{"formula": "single V atom on freestanding 1T-SnS₂ monolayer with two S vacancies at nearest sites on opposite faces", "case": "at its final position after adsorption", "xc": "r2SCAN+rVV10", "Bader charge of V [e]": 1.31, "Hirshfeld spin moment of V [μ_B]": 1.94, "total magnetization [μ_B]": 1, "distance of closest approach between V and S atoms [Å]": 2.29, "distance of closest approach between V and Sn atoms [Å]": 2.90}
{"formula": "one V atom on free-standing graphene with a divacancy", "case": "where it lands", "xc": "r2SCAN+rVV10", "Bader charge of V [e]": 1.53, "Hirshfeld spin moment of V [μ_B]": 1.01, "total magnetization [μ_B]": 1, "distance of closest approach between V and C atoms [Å]": 2.01}
{"formula": "single V atom on freestanding 1H-NbS₂ monolayer with one S vacancy in the top S layer", "case": "adatom binding site reached from the lower side", "xc": "rev-vdW-DF2", "Bader charge of V [e]": 1.09, "Hirshfeld spin moment of V [μ_B]": 0.00, "total magnetization [μ_B]": 0, "distance of closest approach between V and S atoms [Å]": 2.17, "distance of closest approach between V and Nb atoms [Å]": 2.83}
{"formula": "single V atom on freestanding 1H-MoSe₂ monolayer with an Se divacancy formed by removing the top and bottom Se atoms of one column", "case": "at its final position after adsorption", "xc": "r2SCAN+rVV10", "Bader charge of V [e]": 0.82, "Hirshfeld spin moment of V [μ_B]": 1.41, "total magnetization [μ_B]": 1, "distance of closest approach between V and Mo atoms [Å]": 2.49}
{"formula": "1T-HfS₂ monolayer, free-standing, with one top-side S point vacancy and one V atom", "case": "as adsorbed, incident from above", "xc": "r2SCAN+rVV10", "Bader charge of V [e]": 0.68, "distance of closest approach between V and S atoms [Å]": 2.37, "distance of closest approach between V and Hf atoms [Å]": 3.01}
{"formula": "carborundum", "sg": "P6₃mc, #186", "case": "one V atom replacing one Si atom at the (3,1)-type single Shockley SF on (0001), 4H polytype, Zhdanov notation read towards the Si face, charge state +1", "xc": "r2SCAN (VASP)", "QTAIM charge of V in the site adjacent to the fault plane [e]": 1.7, "closest vanadium–carbon contact at the position nearest the plane of the fault [Å]": 1.920, "off-site shift Δr(V) at the site closest to the fault [Å]": 0.00, "Bader charge of V far from the fault [e]": 1.7, "minimum V–C distance far from the fault plane [Å]": 1.922, "V off-site displacement (far from the fault plane) [Å]": 0.04}
{"formula": "V adatom on a free-standing 1H-MoS₂ monolayer with a nearest-neighbour S divacancy in the top layer", "case": "adatom binding site reached from the lower side", "xc": "r2SCAN+rVV10", "Bader charge of V [e]": 1.17, "Hirshfeld spin moment of V [μ_B]": 2.92, "total magnetization [μ_B]": 5, "distance of closest approach between V and S atoms [Å]": 2.34, "distance of closest approach between V and Mo atoms [Å]": 3.01}
{"formula": "ruthenium monoaluminide", "sg": "Pm3̄m, #221", "case": "vanadium replacing ruthenium at the fault corresponding to the peak of the [001](110) GSFE curve", "xc": "r²SCAN", "remark": "this method probably overstates the magnetism", "QTAIM charge of V in the site adjacent to the fault plane [e]": 0.67, "distance between vanadium and its closest atom, for V on the site nearest the fault plane [Å]": 2.495, "Bader charge of V far from the fault [e]": 0.83, "shortest bond length of V in the bulk-like region away from the fault [Å]": 2.572}